## interstitial O in amorphous InGaZnO4 of low density (4.75 g/cm³), charge 0, as a peroxide ion, with O bonded to Ga at 1.94 Å, Zn at 2.21 Å, and O bonded to Ga at 2.05 Å, In at 2.21 Å
DFT-r2SCAN results
remark: a learned potential made the glass
oxygen–oxygen bond length: 1.488 Å
largest harmonic vibrational wavenumber with only the defect atoms free to move: 870 1/cm
mean atoms-in-molecules (AIM) charge of that oxygen: -0.72 e